PtGe₂(101)/InGaO₃(10-10), coincidence cell 2 by r²SCAN+rVV10 -> shortest nearest-neighbour distance across the interface 1.86 angstrom, potential step due to the interface dipole 0.269 eV
ScNi₂(111)/K₃P(0001) by r²SCAN+rVV10 -> shortest nearest-neighbour distance across the interface 2.49 angstrom, potential step due to the interface dipole 2.05 eV
I-43d Y2C3(110) on Cmcm BaPdS2(110) by r²SCAN+rVV10 -> shortest nearest-neighbour distance across the interface 2.56 angstrom, potential step due to the interface dipole 0.389 eV
V₃B₂(100)/MgSiAs₂(101) by r²SCAN+rVV10 -> shortest nearest-neighbour distance across the interface 1.99 angstrom, potential step due to the interface dipole -0.651 eV
ZrSi₂(010)/cubic HfO₂(111) by r²SCAN+rVV10 -> shortest nearest-neighbour distance across the interface 2.22 angstrom, potential step due to the interface dipole -0.567 eV
P63/mmc Os(0001) on Fm-3m LiH(100), fit 2 by r²SCAN+rVV10 -> shortest nearest-neighbour distance across the interface 1.76 angstrom, potential step due to the interface dipole 4.26 eV
Sn(101)/Dy₂O₃(110) by r²SCAN+rVV10 -> shortest nearest-neighbour distance across the interface 2.16 angstrom, potential step due to the interface dipole 1.93 eV
WC(10-10)/Ge₂As₂Te₅(0001) by r²SCAN+rVV10 -> shortest nearest-neighbour distance across the interface 2.21 angstrom, potential step due to the interface dipole 1.07 eV
Ni₂Si(001)/K₂S₃(010), coincidence cell 3 by r²SCAN+rVV10 -> shortest nearest-neighbour distance across the interface 2.13 angstrom, potential step due to the interface dipole 0.422 eV
Fm-3m TiC(100) on F-43m ZnS(110) by r²SCAN+rVV10 -> shortest nearest-neighbour distance across the interface 2.21 angstrom, potential step due to the interface dipole -0.753 eV
WC(10-10)/SrTiO₃(110) by r²SCAN+rVV10 -> shortest nearest-neighbour distance across the interface 1.41 angstrom, potential step due to the interface dipole 1.56 eV
BaAg₂(011)/LaGaO₃(100) by r²SCAN+rVV10 -> shortest nearest-neighbour distance across the interface 2.46 angstrom, potential step due to the interface dipole -1.35 eV
CrSi₂(10-10)/AgInTe₂(001) by r²SCAN+rVV10 -> shortest nearest-neighbour distance across the interface 2.46 angstrom
Nb₃Al₂C(100)/AlF₃(01-12) by r²SCAN+rVV10 -> shortest nearest-neighbour distance across the interface 2.04 angstrom, potential step due to the interface dipole -2.30 eV
TaIr₃(100)/Gd₃NbO₇(010) by r²SCAN+rVV10 -> shortest nearest-neighbour distance across the interface 1.81 angstrom, potential step due to the interface dipole 0.385 eV
α-W(110)/Ca₃SiO(110), coincidence cell 3 by r²SCAN+rVV10 -> shortest nearest-neighbour distance across the interface 2.55 angstrom, potential step due to the interface dipole 2.17 eV